According to HSE06, a (001) film of PbF3 (about 9 Å thick, with Cl for the outermost F) has a calculated E_g of 3.3 eV.
According to HSE06, Cd2Zn6SeSTe6 (Cm) has a calculated E_g of 1.7 eV.
According to TASK, Zr3SnO8 (zirconium tin oxide) (Immm) has a calculated E_g of 4.1 eV.
According to HSE06, Sr2SiGeS6 (Fm-3m) has a calculated E_g of 0.0 eV.
According to HISS, a slab model of the (110) surface of EuIn4 intermetallic (thickness of about 9 Å, with substitution of the outermost In by Tl) has a calculated E_g of 0.0 eV.
At the r²SCAN level, Pb3Se2Te (P2/m) shows a calculated E_g of 0.5 eV.
According to HISS, YRhP (yttrium rhodium phosphide) (I41md) has a calculated E_g of 0.0 eV.
At the r²SCAN+SOC level, the (001) surface of La3PSe2 (Immm) (19.2 Å film) shows a calculated E_g of 0.0 eV.
According to r²SCAN, the (101) surface plane of ZrNb4Mn5 intermetallic (P4/mmm) (6.0 Å thick layer) has a calculated E_g of 0.0 eV.
At the r²SCAN level, the (110) surface plane of PdAl4Si (palladium aluminum silicide) (I41/amd) (4.2 Å thick layer) shows a calculated E_g of 0.0 eV.
At the r²SCAN level, Ti12Al2SnPb intermetallic (P3m1) shows a calculated E_g of 0.0 eV.
At the HLE17 level, In4AlP4Sb(11-20) (Cm) (6.3 Å thick layer) shows a calculated E_g of 1.1 eV.
According to rSCAN, strontium zirconate (C2/c) has a calculated E_g of 4.7 eV.
According to HISS, KInO2 (potassium indium oxide) (P63/mmc) has a calculated E_g of 4.6 eV.
According to HSE06, NiSn intermetallic (P6/mmm) has a calculated E_g of 0.0 eV.
According to HISS+SOC, a slab model of the (001) surface of TiPt4 intermetallic (thickness t ≈ 14 Å (ordered-cell indices)) has a calculated E_g of 0.0 eV.